{"compound": "Ti2RuNiGe2", "space_group": "Pmn21", "system": "In substituting for Ge (next to 1 Ni, 3 Ru and 5 Ti), 1 in 8", "method": "r2SCAN", "ΔE_sub [eV]": 2.14}
{"compound": "Cr3Al", "space_group": "Pm-3n", "system": "Sn dopant on an Al site (Sn_Al), on 1 of 8 sublattice sites", "method": "r2SCAN", "ΔE_sub [eV]": 1.50}
{"compound": "trirutile ZnTa2O6", "system": "Ni dopant on a Zn site (Ni_Zn), on 1 of 4 sublattice sites", "method": "PBEsol", "ΔE_sub [eV]": 1.66}
{"compound": "chalcopyrite CdGeP2", "system": "Ta dopant on a Ge site (Ta_Ge), on 1 of 8 sublattice sites", "method": "r2SCAN", "ΔE_sub [eV]": 0.25}
{"compound": "Cu2HgSiSTe3", "space_group": "Cm", "system": "As dopant on a Te site (As_Te) (site 1 of 2), on 1 of 12 sublattice sites", "method": "r2SCAN", "ΔE_sub [eV]": 0.50}
{"compound": "In2Ga6P7As", "space_group": "R3m", "system": "Hg dopant on a Ga site (Hg_Ga) (site 6 of 6), on 1 of 18 sublattice sites", "method": "r2SCAN+SOC", "remark": "doubtful: it includes the strain energy of another functional's geometry", "ΔE_sub [eV]": 1.88}
{"compound": "4H-SnS2", "system": "Y dopant on a Sn site (Y_Sn), on 1 of 8 sublattice sites", "method": "rVV10", "ΔE_sub [eV]": -2.71}
{"compound": "NiAs-type MgTe", "space_group": "P63/mmc", "system": "P dopant on a Mg site (P_Mg), on 1 of 24 sublattice sites", "method": "MACE-MPA-0 (machine-learned potential)", "ΔE_sub [eV]": 2.92}
{"compound": "V4Rh4Co", "space_group": "I4/mmm", "system": "Au dopant on a Rh site (Au_Rh), on 1 of 12 sublattice sites", "method": "PBEsol", "ΔE_sub [eV]": 1.04}
{"compound": "BaSrPdAl", "space_group": "R3m", "system": "In dopant on an Al site (In_Al), on 1 of 7 sublattice sites", "method": "PBEsol", "ΔE_sub [eV]": -0.10}
{"compound": "BaMgBiF", "space_group": "P4/nmm", "system": "Ag substituting for Mg, 1 in 8", "method": "PBEsol", "ΔE_sub [eV]": 0.97}
{"compound": "TiRu2NiAl2", "space_group": "P4mm", "system": "Mo dopant on a Ti site (Mo_Ti), on 1 of 4 sublattice sites", "method": "HSE06", "ΔE_sub [eV]": 2.28}